First-principles data

| compound | symmetry | case | theory | remark | result |
|---|---|---|---|---|---|
| tetragonal La$_2$NiPtGa$_4$Al$_8$ | I4/mmm | - | r²SCAN+rVV10 | - | D(E) averaged from about 0.4 eV below to about 0.4 eV above E$_F$ 0.202 states/eV per atom |
| NbCo3NiAg | R3m | - | optPBE-vdW | - | D(E) averaged from about 0.4 eV below to about 0.4 eV above E$_F$ 1.106 states/eV per atom; spin polarization near E$_F$ -37.45 %; maximum atom-resolved spin moment 0.761 Bohr magnetons |
| Zr3S2Se2Te2 | P3m1 | P3m1 order with 16% unlike pairs | r²SCAN+D3(BJ) | - | D(E) averaged from about 0.4 eV below to about 0.4 eV above E$_F$ 0.457 states/eV per atom |
| monoclinic Ba$_3$Sr$_2$CaPd$_3$Ag$_3$ | C2 | - | r²SCAN+rVV10 | - | D(E) averaged from about 0.4 eV below to about 0.4 eV above E$_F$ 0.481 states/eV per atom |
| orthorhombic Ti$_2$NbMoS$_8$ | Pmm2 | uniaxial ε_[100] = +2%, ε$_⊥$ = 0 | rev-vdW-DF2 | - | D(E) averaged from about 0.4 eV below to about 0.4 eV above E$_F$ 0.516 states/eV per atom; energy relative to the unstrained structure 3.374 meV atom⁻¹; uniaxial normal stress (compression negative) 3.253 GPa |
| tetragonal Ti$_4$CoCu$_8$Al$_3$ | P4/mmm | +1.6% biaxial strain parallel to (001), zero out-of-plane strain | HISS | doubtful: the cells may be in different spin or electronic states, so their differences needn't come from the stated change | D(E) averaged from about 0.4 eV below to about 0.4 eV above E$_F$ 0.361 states/eV per atom; spin polarization near E$_F$ 8.23 %; maximum atom-resolved spin moment 2.385 Bohr magnetons |
| monoclinic Y$_4$Au$_4$SiGe$_3$ | Cm | - | PBEsol | - | D(E) averaged from about 0.4 eV below to about 0.4 eV above E$_F$ 0.358 states/eV per atom |
| orthorhombic MnFe$_{14}$Si | Cmmm | ε_[100] = +0.75%, uniaxial | SOGGA | - | D(E) averaged from about 0.4 eV below to about 0.4 eV above E$_F$ 1.010 states/eV per atom; spin polarization near E$_F$ 27.40 %; maximum atom-resolved spin moment 2.264 Bohr magnetons |
| triclinic HfNbTaTiC$_4$ | P$\bar{1}$ | -2.4% (100) biaxial strain | HSE12 | - | D(E) averaged from about 0.4 eV below to about 0.4 eV above E$_F$ 0.210 states/eV per atom |
| Zr2TiCo3Cu6 | Fmmm | -0.8% biaxial strain in the (001) plane | HISS | - | D(E) averaged from about 0.4 eV below to about 0.4 eV above E$_F$ 0.254 states/eV per atom |
| orthorhombic ordered GeAs$_{0.5}$P$_{0.5}$ | Amm2 | - | LDA | - | D(E) averaged from about 0.4 eV below to about 0.4 eV above E$_F$ 0.245 states/eV per atom |
| SrAu2ZnSn | C2 | - | PBEsol | - | D(E) averaged from about 0.4 eV below to about 0.4 eV above E$_F$ 0.437 states/eV per atom; energy relative to the ordered I$\bar{4}$m2 structure 6.715 meV atom⁻¹ |
| monoclinic Cr$_3$Al$_4$In$_4$ | Cm | - | r2SCAN | not the ground state | D(E) averaged from about 0.4 eV below to about 0.4 eV above E$_F$ 0.510 states/eV per atom; spin polarization near E$_F$ 0.63 %; maximum atom-resolved spin moment 3.610 Bohr magnetons |
| orthorhombic VCoGe | Pnma | -2.4% biaxial strain parallel to (001), zero out-of-plane strain | MGGAC | doubtful: the average over energy may be far from the value at the Fermi level itself, and can even change the other way | D(E) averaged from about 0.4 eV below to about 0.4 eV above E$_F$ 0.681 states/eV per atom |
| tetragonal Sc$_2$Ni$_9$Ga | P4/mmm | +2.4% biaxial strain parallel to (001), zero out-of-plane strain | HSE06 | doubtful: the cell isn't fully relaxed | D(E) averaged from about 0.4 eV below to about 0.4 eV above E$_F$ 0.303 states/eV per atom; spin polarization near E$_F$ -21.35 %; maximum atom-resolved spin moment 0.699 Bohr magnetons; energy relative to the unstrained structure 15.97 meV atom⁻¹; direction-averaged in-plane stress σ$_{ip}$ (positive for tension) 6.048 GPa |
| Fe2BC3 | Fmm2 | - | SCAN+rVV10 | - | D(E) averaged from about 0.4 eV below to about 0.4 eV above E$_F$ 0.348 states/eV per atom; spin polarization near E$_F$ -51.84 %; maximum atom-resolved spin moment 2.465 Bohr magnetons |